Simulation summary

## HfNi2Ga contact to GaAs(110)
r²SCAN results
interfacial energy: 0.63 J/m2

## ScIn3 contact to InGaP2(001)
r²SCAN results
interfacial energy: 0.03 J/m2

## TaB contact to InAlAs2(110)
r²SCAN results
interfacial energy: 2.29 J/m2

## NbRh3 contact to ZnO(0001)
r²SCAN results
interfacial energy: 1.37 J/m2

## NiSi2 contact to Si(110), with La segregation
r²SCAN results
interfacial energy: 0.49 J/m2

## Pt2Te3 contact to 4H-SiC(0001)
r²SCAN results
interfacial energy: 0.73 J/m2

## ZrSi2 on CdZnTe2(110)
r²SCAN results
interfacial energy: 0.56 J/m2

## HfSi on CdSe(0001)
r²SCAN results
interfacial energy: 0.06 J/m2

## Zr2Si contact to AlSb(001)
r²SCAN results
interfacial energy: 0.64 J/m2

## TaIr on CdSe(000-1)
r²SCAN results
interfacial energy: 0.84 J/m2

## Ca5Si3 contact to Si(100), with C segregation
r²SCAN results
interfacial energy: 0.56 J/m2

## Ag3Sb contact to Ge(100)
r²SCAN results
interfacial energy: 0.56 J/m2

## WIr3 contact to AlN(000-1)
r²SCAN results
interfacial energy: 2.66 J/m2

## NbPt2 contact to F-terminated diamond(110)
r²SCAN results
interfacial energy: -2.11 J/m2

## WB2 contact to AlGaAs2(110)
r²SCAN results
interfacial energy: 2.07 J/m2

## Nb3Pt contact to CdS(0001)
r²SCAN results
interfacial energy: 0.13 J/m2

## ScSb contact to Si(100)
r²SCAN results
interfacial energy: 0.95 J/m2

## Mo contact to BeTe(001)
r²SCAN results
interfacial energy: 1.80 J/m2

## Sn4As3 contact to 4H-SiC(0001)
r²SCAN results
interfacial energy: 1.52 J/m2

## C49-TiSi2 contact to N-terminated diamond(110)
r²SCAN results
interfacial energy: 4.59 J/m2

## TaPt2 contact to Ge(111)
r²SCAN results
interfacial energy: 0.76 J/m2

## Nb3Sb contact to CdSe(000-1)
r²SCAN results
interfacial energy: 0.65 J/m2

## Ni2In3 on InAs(110)
r²SCAN results
interfacial energy: 0.78 J/m2

## Sr contact to O-terminated diamond(110)
r²SCAN results
interfacial energy: -1.25 J/m2

## PdBi2 on AlSb(001)
r²SCAN results
interfacial energy: 0.52 J/m2

## Nb3Ga2 contact to O-terminated diamond(110)
r²SCAN results
interfacial energy: -0.70 J/m2

## AuSn on Ga2AsP(110)
r²SCAN results
interfacial energy: 0.70 J/m2

## PtZn contact to β-Ga2O3(001)
r²SCAN results
interfacial energy: 1.54 J/m2

## TaNi2 contact to AlGaN2(0001)
r²SCAN results
interfacial energy: 0.62 J/m2

## ScSn2 on InGaAs2(001)
r²SCAN results
interfacial energy: 0.06 J/m2

## Pt2Ge contact to InAlP2(001)
r²SCAN results
interfacial energy: 0.42 J/m2

## RhAs contact to AlGaN2(000-1)
r²SCAN results
interfacial energy: 1.60 J/m2